Computed values

| crystal | space group | case | method | mean electron mass [electron masses] |
|---|---|---|---|---|
| Sc2GeSb2Se7 | P-3m1 | ε_biax = +0.75% in the (0001) plane | rev-vdW-DF2 | 0.28 |